DFT results

compound  symmetry  system  experiment  theory  remark  result
monoclinic Pt₂AuCu₂  C2/m, No. 12  -  -  r2SCAN meta-GGA  -  crystallographic density Dx 16.52 g cm⁻³; mean nearest-neighbor separation 2.643 Å; unit-cell edge length a 8.413 Å; b lattice parameter 3.916 Å; length of lattice vector c 5.891 Å; cell angle beta (conventional cell) 132.3 deg
rhombohedral cobalt hexafluorozirconate (CoZrF₆)  R3̄, No. 148  -  c = 13.96 Å (LiSbF6 type, low-temperature form, at or below 273 K)  DFT (PBEsol)  -  length of lattice vector c 13.81 Å; crystallographic density Dx 3.396 g cm⁻³; mean nearest-neighbor separation 2.008 Å
monoclinic CdPO₂Cl  P2₁/m, No. 11  -  -  PBE0  -  calculated energy gap 3.92 eV
orthorhombic Ba₄SSe₃  Cmmm, No. 65  (100) biaxial strain, ε = +1.2%  -  DFT (PBEsol)  -  static εr 14.7
VPbO2  R-3m  +2% uniaxial strain along [11-20], other dimensions held  -  r2SCAN meta-GGA  -  maximum local spin moment 1.588 Bohr magnetons
Ti2NbIn  Fm-3m  -  -  PET-OMat-S (machine-learned potential)  without LO-TO splitting  ω_max(Γ) 230 1/cm
monoclinic Y₁₀PN  P2/m, No. 10  (001) biaxial strain, ε = +2%  -  DFT (PBEsol)  -  cell volume per atom 28.5 A^3/atom
monoclinic In₂TeS₄  C2/m, No. 12  (001) biaxial strain, ε = -2.25%  -  DFT-LDA  -  softest optical mode frequency at q = 0 (negative if unstable) 41.67 1/cm